DFT results

Q: What does DFT-PBE give for Cu4Ni in No. 12 (+3% isotropic strain within the (001) plane)?
A: The density of states within about 0.2 eV of the Fermi level is 0.471 states/eV per atom, the energy relative to the unstrained cell is 9.718 meV/atom and the mean in-plane stress, positive in tension is 4.002 GPa.

Q: What does rVV10 give for CoNiRuSi6 in No. 107 (under 4.5 GPa)?
A: The density of states within about 0.2 eV of the Fermi level is 0.368 states/eV per atom.

Q: What does DFT-PBEsol give for AlAu in No. 166?
A: The density of states within about 0.2 eV of the Fermi level is 0.350 states/eV per atom.

Task: estimate the DFT-PBE result for GaGeN2 in No. 194.
Answer: density of states within about 0.2 eV of the Fermi level 0.344 states/eV per atom